Calculated properties

HSE06 run on trigonal Co-Ag compound Co3Ag2 (No. 156) finished: D(E) averaged from about 0.4 eV below to about 0.4 eV above EF = 0.289 states/eV per atom, spin polarisation in the vicinity of the Fermi level = -21.05 %, largest atomic spin magnetic moment = 2.296 μ_B
PBEsol run on orthorhombic Ti-W-Mo-Al compound TiW2MoAl12 (No. 25), neutral point defect V_Al (site 7 of 8), supercell size: 32 atoms finished: D(E) averaged from about 0.4 eV below to about 0.4 eV above EF = 0.339 states/eV per atom
PBEsol run on orthorhombic Ba4MnCuSi6 (barium manganese copper silicide) (No. 42) (remark: not the ground state) finished: D(E) averaged from about 0.4 eV below to about 0.4 eV above EF = 0.563 states/eV per atom, spin polarisation in the vicinity of the Fermi level = -24.40 %, largest atomic spin magnetic moment = 3.421 μ_B, mixing enthalpy with respect to Fmmm Ba2CuSi3 and Fmmm Ba2MnSi3 = 6.971 meV/atom
rMS-RPBEl run on orthorhombic Sc4Sb3Se (No. 25) finished: D(E) averaged from about 0.4 eV below to about 0.4 eV above EF = 0.375 states/eV per atom
HSE06 run on orthorhombic Au-Al compound AuAl (No. 63), point defect Ga_Al, site fraction 1/12 finished: D(E) averaged from about 0.4 eV below to about 0.4 eV above EF = 0.216 states/eV per atom
r²SCAN+rVV10 run on monoclinic RuBi2O6 (ruthenium bismuth oxide) (No. 12), point defect Se_Bi (8-fold site), site fraction 1/8 finished: D(E) averaged from about 0.4 eV below to about 0.4 eV above EF = 0.351 states/eV per atom
MS-PBEl run on AlB2-type WB2 (P6/mmm) finished: D(E) averaged from about 0.4 eV below to about 0.4 eV above EF = 0.441 states/eV per atom
PBEsol run on tetragonal Cr-Cu-Al compound CrCuAl2 (No. 123), point defect Ni_Cr, site fraction 1/8 finished: D(E) averaged from about 0.4 eV below to about 0.4 eV above EF = 0.544 states/eV per atom, spin polarisation in the vicinity of the Fermi level = 0.49 %, net spin magnetisation per cell = 9.06 μ_B, largest atomic spin magnetic moment = 1.911 μ_B
PBEsol run on Au3Ag2Bi3 (P63/mcm), neutral Ag-on-Au antisite, 32-atom cell finished: D(E) averaged from about 0.4 eV below to about 0.4 eV above EF = 0.371 states/eV per atom
rev-vdW-DF2 run on monoclinic Sb4As2Te3Se (No. 8) finished: D(E) averaged from about 0.4 eV below to about 0.4 eV above EF = 0.271 states/eV per atom, mixing enthalpy with respect to C2/m Sb2AsTe2 and C2/m Sb2AsSe2 = 6.672 meV/atom
optB86b-vdW run on tetragonal Ag-Cu compound AgCu3 (No. 123), neutral point defect V_Cu (next to 4 Ag and 8 Cu), supercell size: 32 atoms finished: D(E) averaged from about 0.4 eV below to about 0.4 eV above EF = 0.293 states/eV per atom
r2SCAN run on tetragonal Y-Pd-Ga compound Y2PdGa (No. 123), point defect Ge_Ga, site fraction 1/8 finished: D(E) averaged from about 0.4 eV below to about 0.4 eV above EF = 0.528 states/eV per atom
WC run on orthorhombic Zr2PdPtGe2 (zirconium palladium platinum germanide) (No. 26) finished: D(E) averaged from about 0.4 eV below to about 0.4 eV above EF = 0.305 states/eV per atom
r2SCAN run on triclinic Au-Ag compound Au5Ag2 (No. 2), neutral point defect V_Au (next to 3 Ag and 9 Au), supercell size: 28 atoms finished: D(E) averaged from about 0.4 eV below to about 0.4 eV above EF = 0.259 states/eV per atom
OFR2 run on RhPdZnAl (P4mm), Ag substituting for Rh, 1 in 8 finished: D(E) averaged from about 0.4 eV below to about 0.4 eV above EF = 0.369 states/eV per atom
PBEsol run on cubic Tl2VF6 (thallium vanadium fluoride) (No. 225), neutral point defect Tl_V, supercell size: 36 atoms finished: D(E) averaged from about 0.4 eV below to about 0.4 eV above EF = 0.357 states/eV per atom, spin polarisation in the vicinity of the Fermi level = 87.48 %, net spin magnetisation per cell = 2 μ_B, largest atomic spin magnetic moment = 0.559 μ_B